Calculated properties

HSE gives interstitial C near the interface of nitrided SiO2 on 4H-SiC(11-20) (0.9 Å into the 4H-SiC from interface 2, bonded to 1 C + 2 Si at charge +2, bonded to 4 Si at charge -2) (remark: one site in one model; the defect moves or rebonds away from this site; this method missed its lab check) a +1/0 CTL referenced to the 4H-SiC VBM of 1.14 eV, an energy of the 4H-SiC CBM above the +1/0 transition level of 1.99 eV, a thermodynamic transition level ε(+1/0) relative to the valence band maximum of amorphous SiO2 of 3.74 eV and a trap level (+1/0) below E_C of a-SiO2 of 3.74 eV.